Simulation summary

Within phonons alone in r2SCAN, at 300 K, LiC6 in R-3m is found to have a mean free path of electrons at 300 K in r2SCAN of 34.0 nm. Sc4HfN5 in I4/m was studied in phonons alone in r2SCAN, at 300 K, where its mean free path of electrons at 300 K in r2SCAN equals 18.7 nm. Within phonons alone in r2SCAN, at 300 K, TbAlB4 in P6/mmm is found to have a mean free path of electrons at 300 K in r2SCAN of 8.3 nm. TiBeSi in P-6m2 was studied in phonons alone in r2SCAN, at 300 K, where its mean free path of electrons at 300 K in r2SCAN equals 18.4 nm. Within phonons alone in r2SCAN, at 300 K, SrCu9Ge4 in I4/mcm is found to have a mean free path of electrons at 300 K in r2SCAN of 15.1 nm. Within phonons alone in r2SCAN, at 300 K, Zr2NbBeB5 in Amm2 is found to have a mean free path of electrons at 300 K in r2SCAN of 33.0 nm. Tb2MgNi6Al9 in P6/mmm was studied in phonons alone in r2SCAN, at 300 K, where its mean free path of electrons at 300 K in r2SCAN equals 10.4 nm. Within phonons alone in r2SCAN, at 300 K, rock-salt zirconium(III) nitride is found to have a mean free path of electrons at 300 K in r2SCAN of 4.8 nm.